Simulation summary

the monoclinic TaSb2(001)/hexagonal ZnO(11-20) interface was studied in r2SCAN+rVV10 with HSE06 band edges (remark: this method failed a lab check: a barrier's change between two metals on one substrate), where its electron barrier equals -0.0313 eV and its hole barrier equals 2.55 eV. Within r2SCAN with HSE06 band edges, the Zn/Si(110) interface is found to have an electron barrier of 0.609 eV and a hole barrier of 0.510 eV. Experimentally, Zn on Si has a Schottky barrier for electrons of 0.75 eV ((111) face, n-type, polycrystalline contact, C-V) and a Schottky barrier for holes of 0.5 eV (p-type). Within r2SCAN+rVV10 with HSE06 band edges, the hexagonal Co(0001)/cubic Li3Sb(111) interface (remark: this method failed a lab check: a barrier's change between two metals on one substrate) is found to have an electron barrier of 0.427 eV and a hole barrier of 0.602 eV. Within r2SCAN+rVV10 with HSE06 band edges, the cubic Ir(100)/cubic NaCl(100) interface (remark: this method failed a lab check: a barrier's change between two metals on one substrate) is found to have an electron barrier of 2.34 eV and a hole barrier of 4.35 eV.